crystal  space group  system  theory  remark  result
bixbyite In2O3  -  substitutional Zn impurity at the In site complexed with the In vacancy (ZnIn–VIn), global-minimum configuration found for each charge state  DFT-r2SCAN  the supercell may bias an open shell's anisotropy; not checked against measurements  lowest principal elastic dipole moment at charge -1 and E_F = E_v (positive sign: defect expands the lattice) -8.5 eV; elastic dipole P_mid (intermediate eigenvalue, positive for outward expansion of the crystal), charge -1, E_F = VBM -1.0 eV; maximum eigenvalue of the elastic dipole tensor P_ij for q = -1 and E_F = E_VBM (positive = expansive) 1.2 eV
cubic MgO  Fm-3m, cubic  substitutional Al impurity at the Mg site complexed with a substitutional N impurity at the O site (AlMg–NO), global-minimum configuration found for each charge state  DFT-r2SCAN  the pair may not be bound; the supercell may bias an open shell's anisotropy; not checked against measurements  lowest principal elastic dipole moment at charge +2 and E_F = E_v (positive sign: defect expands the lattice) 1.8 eV; elastic dipole P_mid (intermediate eigenvalue, positive for outward expansion of the crystal), charge +2, E_F = VBM 3.1 eV; maximum eigenvalue of the elastic dipole tensor P_ij for q = +2 and E_F = E_VBM (positive = expansive) 3.1 eV
alpha-quartz SiO2  -  substitutional Zr impurity at the Si site complexed with a substitutional Zr impurity at the Si site (ZrSi–ZrSi), global-minimum configuration found for each charge state  DFT-HSE06  the supercell may bias an open shell's anisotropy; depends on the cell's size; not checked against measurements  lowest principal elastic dipole moment at charge +1 and E_F = E_v (positive sign: defect expands the lattice) -3.4 eV; elastic dipole P_mid (intermediate eigenvalue, positive for outward expansion of the crystal), charge +1, E_F = VBM 1.8 eV; maximum eigenvalue of the elastic dipole tensor P_ij for q = +1 and E_F = E_VBM (positive = expansive) 12.9 eV
4H-SiC  -  substitutional Be impurity at the Si site complexed with a substitutional Mg impurity at the Si site (BeSi–MgSi), global-minimum configuration found for each charge state  DFT-r2SCAN  the spin is unsure; not checked against measurements  lowest principal elastic dipole moment at charge -1 and E_F = E_v (positive sign: defect expands the lattice) -2.5 eV; elastic dipole P_mid (intermediate eigenvalue, positive for outward expansion of the crystal), charge -1, E_F = VBM 8.5 eV; maximum eigenvalue of the elastic dipole tensor P_ij for q = -1 and E_F = E_VBM (positive = expansive) 18.4 eV
monoclinic HfO2  P21/c  N on O's site next to N on O's site, in its lowest form at each charge  DFT-HSE06  the spin is unsure; the supercell may bias an open shell's anisotropy; not checked against measurements  lowest principal elastic dipole moment at charge +2 and E_F = E_v (positive sign: defect expands the lattice) 1.7 eV; elastic dipole P_mid (intermediate eigenvalue, positive for outward expansion of the crystal), charge +2, E_F = VBM 6.1 eV; maximum eigenvalue of the elastic dipole tensor P_ij for q = +2 and E_F = E_VBM (positive = expansive) 11.6 eV
alpha-Al2O3  R-3c  Zn on Al's site next to a vacancy of O, in its lowest form at each charge  DFT-r2SCAN  the supercell may bias an open shell's anisotropy; not checked against measurements  lowest eigenvalue of the elastic dipole tensor in charge state 0 (positive for lattice expansion) 1.7 eV; middle principal value of the elastic dipole tensor P_ij at q = 0 (positive = expands the crystal) 4.6 eV; highest principal component of the elastic dipole tensor, P_max (charge state 0, positive for expansion of the host) 8.7 eV
hafnon (HfSiO4)  -  Si on the Hf site complexed with a substitutional Ti impurity at the Hf site (SiHf–TiHf), global-minimum configuration found for each charge state  DFT-r2SCAN  the supercell may bias an open shell's anisotropy; not checked against measurements  lowest principal elastic dipole moment at charge +1 and E_F = E_v (positive sign: defect expands the lattice) -31.4 eV; elastic dipole P_mid (intermediate eigenvalue, positive for outward expansion of the crystal), charge +1, E_F = VBM -26.4 eV; maximum eigenvalue of the elastic dipole tensor P_ij for q = +1 and E_F = E_VBM (positive = expansive) -10.0 eV
wurtzite AlN  P63mc  C on N's site next to Ca on Al's site, in its lowest form at each charge  DD-r2SCAN  the pair may not be bound; not checked against measurements  lowest principal elastic dipole moment at charge -2 and E_F = E_v (positive sign: defect expands the lattice) 2.7 eV; elastic dipole P_mid (intermediate eigenvalue, positive for outward expansion of the crystal), charge -2, E_F = VBM 36.2 eV; maximum eigenvalue of the elastic dipole tensor P_ij for q = -2 and E_F = E_VBM (positive = expansive) 36.2 eV
cubic C  Fd-3m, cubic  substitutional Pt atom (PtC), global-minimum configuration found for each charge state  DD-r2SCAN  the spin is unsure  lowest eigenvalue of the elastic dipole tensor in charge state 0 (positive for lattice expansion) 29.7 eV; middle principal value of the elastic dipole tensor P_ij at q = 0 (positive = expands the crystal) 30.8 eV; highest principal component of the elastic dipole tensor, P_max (charge state 0, positive for expansion of the host) 66.4 eV
diamond cubic Si  Fd-3m  Sn on Si's site next to Zn on Si's site, in its lowest form at each charge  DFT-r2SCAN  -  lowest principal elastic dipole moment at charge -2 and E_F = E_v (positive sign: defect expands the lattice) 6.9 eV; elastic dipole P_mid (intermediate eigenvalue, positive for outward expansion of the crystal), charge -2, E_F = VBM 7.8 eV; maximum eigenvalue of the elastic dipole tensor P_ij for q = -2 and E_F = E_VBM (positive = expansive) 7.8 eV
cubic Y2O3  Ia-3  Ge on Y's site next to a vacancy of O, in its lowest form at each charge  DD-r2SCAN  not checked against measurements  lowest principal elastic dipole moment at charge +1 and E_F = E_v (positive sign: defect expands the lattice) -10.4 eV; elastic dipole P_mid (intermediate eigenvalue, positive for outward expansion of the crystal), charge +1, E_F = VBM -6.1 eV; maximum eigenvalue of the elastic dipole tensor P_ij for q = +1 and E_F = E_VBM (positive = expansive) -3.4 eV
zircon-type ZrSiO4  -  substitutional C impurity at the O site complexed with the O vacancy (CO–VO), most stable configuration on the diffusion path  DFT-HSE06  not checked against measurements  lowest principal elastic dipole moment at charge -2 and E_F = E_v (positive sign: defect expands the lattice) 6.9 eV; elastic dipole P_mid (intermediate eigenvalue, positive for outward expansion of the crystal), charge -2, E_F = VBM 8.1 eV; maximum eigenvalue of the elastic dipole tensor P_ij for q = -2 and E_F = E_VBM (positive = expansive) 9.3 eV
cubic Sc2O3  -  substitutional Zr impurity at the Sc site complexed with the Sc vacancy (ZrSc–VSc), global-minimum configuration found for each charge state  DFT-r2SCAN  not checked against measurements  lowest principal elastic dipole moment at charge -2 and E_F = E_v (positive sign: defect expands the lattice) 6.8 eV; elastic dipole P_mid (intermediate eigenvalue, positive for outward expansion of the crystal), charge -2, E_F = VBM 8.0 eV; maximum eigenvalue of the elastic dipole tensor P_ij for q = -2 and E_F = E_VBM (positive = expansive) 15.4 eV